First-principles data

Compound; Space group; Functional; Cell volume per atom [A^3/atom]
Ti4SiO; P2/m; vdW-DF2; 15
GdFClI; R3m; r2SCAN+D3(BJ); 25
Ba2Zn2O2SeTe; P3m1; r2SCAN+D3(BJ); 24
CdHg4Zn3S8; P3m1; r2SCAN meta-GGA; 23